r2SCAN gives HfCo2NiSi5 (space group P3m1) (+1.6% uniaxial strain along [0001], other dimensions held) a mean NN distance of 2.321 Å, a min. Si–1NN distance of 2.246 Å and a largest Si–ligand distance in the first coordination shell of 2.937 Å.